1. interstitial H near the interface of SiO2 on relaxed Si0.25Ge0.75(001), 8.7 Å into Si0.25Ge0.75 from interface 1, bonded to 1 Ge + 1 Si at charge +1 and to 1 Si at charge -1: HSE06 hybrid DFT (remark: one site in one model; this method missed its lab check) Fermi-contact term A_iso for Ge-73, atom of highest spin density, q = 0 -69.4 MHz